Calculated properties

DFT (PBEsol) run on Cr4Mg (I4/m), keeping the Cr4Al lattice finished: elastic stiffness c33 = 396.3 GPa, elastic stiffness c44 = 61.09 GPa, ν_VRH = 0.357, longitudinal wave speed cL in a polycrystal = 7.078 km/s, polycrystalline transverse sound velocity = 3.334 km/s, Debye temperature from elastic constants = 492.7 K
M06-HF run on Sr2NaAuO4 (P4/mmm) finished: computed lowest direct band-gap energy E_dir = 9.639 eV
DFT-LDA run on Sr2RuAlO6 (Fm-3m), +2% biaxial (001) strain at constant perpendicular cell length (remark: not the ground state) finished: magnetic moment = 0.17 μB/atom
DFT (PBEsol) run on ordered Sc0.4In0.2Ga0.4N (R3m), pressurized to 6 GPa finished: volume per atom = 10.5 Å3/atom
SevenNet-0 (machine-learned potential) run on AuBiS2 (R-3m) finished: E_form = -0.06 eV per atom
rev-vdW-DF2 run on CaLaIrZn (Amm2), -1.5% uniaxial deformation along [001] finished: computed energy gap = 0.00 eV
DFT (PBEsol) run on Cs2LiCrBr6 (P-3m1), 120° spiral magnetic order finished: mean nearest-neighbour distance = 2.761 Å
DFT (PBEsol) run on corundum-type In2O3, under +2.25% shear between [1-100] and [11-20] (remark: doubtful) finished: harmonic average of the effective mass of holes over crystal directions = 1.579 m0